First-principles data

Calculations on a Si dangling bond (backed by three C) with added SH near the interface of Al2O3 on 4H-SiC(0001) (0.9 Å inside 4H-SiC from interface 1, Al₂O₃/4H-SiC on the (0001) Si face) with HISS (remark: one site in one model; the site was built around H, so may be tight; a lower structure may be missing; the passivant also bonds to other atoms; a nearby site is lower; a lower state of another sort isn't counted; its depth differs with its charge; not checked against measurements) yield a binding energy (positive if bound) relative to a free SH radical, charge 0 before and after of 1.38 eV, a binding energy (positive if bound) relative to a free SH radical (Fermi level at mid-gap of 4H-SiC) of 1.25 eV and a binding energy (positive if bound) relative to a free SH radical (Fermi level at the CBM of 4H-SiC) of 0.71 eV.